DFT results

When Mg<sub>3</sub>Pd<sub>20</sub>P<sub>6</sub> in Fm-3m is calculated with r²SCAN, the G-modulus is 41 GPa and the Young's modulus E is 114 GPa.
When Sc<sub>5</sub>Al in Cmcm is calculated with r²SCAN, the G-modulus is 35 GPa and the Young's modulus E is 89 GPa.
When Ba<sub>2</sub>PbO<sub>3</sub> in P2<sub>1</sub>/c is calculated with r²SCAN, the G-modulus is 24 GPa and the Young's modulus E is 62 GPa.
When LaBi3Ti3O12 in Pc is calculated with r²SCAN+rVV10, the G-modulus is 62 GPa and the Young's modulus E is 155 GPa.
When Pr<sub>2</sub>CuGe<sub>3</sub> in Fmmm is calculated with r²SCAN+rVV10, the G-modulus is 65 GPa and the Young's modulus E is 157 GPa.
We ran r²SCAN+rVV10 on LaScPt in P4/nmm and found that its G-modulus is 13 GPa and its Young's modulus E is 37 GPa.
When RuGe<sub>2</sub> in C2/m is calculated with GGA-PBEsol, the G-modulus is 100 GPa and the Young's modulus E is 248 GPa.
When LiN<sub>2</sub> in P6<sub>3</sub>/mmc is calculated with r²SCAN+rVV10, the G-modulus is 39 GPa and the Young's modulus E is 95 GPa.
When alpha-MoO<sub>3</sub> in Pnma is calculated with r²SCAN+rVV10, the G-modulus is 49 GPa and the Young's modulus E is 116 GPa.
We ran r²SCAN on HfPdGe in P2<sub>1</sub>/m and found that its G-modulus is 83 GPa and its Young's modulus E is 213 GPa.
When Zr<sub>5</sub>TaSi<sub>4</sub> in P4/m is calculated with r²SCAN, the G-modulus is 103 GPa and the Young's modulus E is 252 GPa.
We ran r²SCAN+rVV10 on Bi<sub>5</sub>Se<sub>8</sub> in F-43m and found that its G-modulus is 4 GPa and its Young's modulus E is 13 GPa.
We ran r²SCAN+rVV10 on Mn<sub>2</sub>VO<sub>5</sub> in C2/c and found that its G-modulus is 54 GPa and its Young's modulus E is 140 GPa.
We ran r²SCAN on Na<sub>2</sub>Zn<sub>3</sub> in Immm and found that its G-modulus is 18 GPa and its Young's modulus E is 45 GPa.
We ran r²SCAN on Zr<sub>3</sub>Nb<sub>6</sub>C<sub>8</sub> in P-31m and found that its G-modulus is 174 GPa and its Young's modulus E is 421 GPa.
When BiMnVO<sub>5</sub> in P-1 is calculated with r²SCAN, the G-modulus is 31 GPa and the Young's modulus E is 78 GPa.
We ran r²SCAN on V<sub>4</sub>W<sub>3</sub> in I4/mmm and found that its G-modulus is 46 GPa and its Young's modulus E is 131 GPa.
When Mg<sub>4</sub>AgIn<sub>7</sub> in C2/m is calculated with r²SCAN+rVV10, the G-modulus is 14 GPa and the Young's modulus E is 38 GPa.
We ran r²SCAN+rVV10 on Gd<sub>3</sub>CuO<sub>6</sub> in P-1 and found that its G-modulus is 59 GPa and its Young's modulus E is 154 GPa.
We ran r²SCAN+rVV10 on Hf<sub>2</sub>InC MAX phase in P6<sub>3</sub>/mmc and found that its G-modulus is 105 GPa and its Young's modulus E is 252 GPa.
We ran r²SCAN on Ho<sub>5</sub>Rh<sub>2</sub>O<sub>12</sub> in C2/m and found that its G-modulus is 74 GPa and its Young's modulus E is 194 GPa.
When Cd<sub>3</sub>Pd(H<sub>2</sub>PO<sub>3</sub>)<sub>8</sub>·4H<sub>2</sub>O in P1 is calculated with r²SCAN+rVV10, the G-modulus is 18 GPa and the Young's modulus E is 46 GPa.
When Sn<sub>5</sub>S<sub>7</sub> in C2/m is calculated with r²SCAN+rVV10, the G-modulus is 22 GPa and the Young's modulus E is 56 GPa.
We ran r²SCAN on MgTe<sub>2</sub>O<sub>5</sub> in Pbcn and found that its G-modulus is 40 GPa and its Young's modulus E is 99 GPa.
When La<sub>6</sub>InSi<sub>2</sub> in Immm is calculated with r²SCAN, the G-modulus is 21 GPa and the Young's modulus E is 54 GPa.
We ran r²SCAN+rVV10 on Ca2YW2O8(AsO4) in I41/a and found that its G-modulus is 46 GPa and its Young's modulus E is 122 GPa.
When CaSiO<sub>3</sub> in P2<sub>1</sub>/c is calculated with r²SCAN+rVV10, the G-modulus is 49 GPa and the Young's modulus E is 128 GPa.
We ran r²SCAN+U+rVV10 on CoWTeO6 in P21212 and found that its G-modulus is 35 GPa and its Young's modulus E is 91 GPa.
When PrTeSe<sub>2</sub> in Cmcm is calculated with r²SCAN+D4, the G-modulus is 26 GPa and the Young's modulus E is 66 GPa.
When MgAl<sub>2</sub>S<sub>4</sub> in P-3m1 is calculated with r²SCAN+rVV10, the G-modulus is 25 GPa and the Young's modulus E is 62 GPa.
We ran r²SCAN on TiV<sub>4</sub>W in C2/m and found that its G-modulus is 69 GPa and its Young's modulus E is 179 GPa.
We ran r²SCAN on CaCo<sub>2</sub>Ge<sub>2</sub> in I4/mmm and found that its G-modulus is 68 GPa and its Young's modulus E is 162 GPa.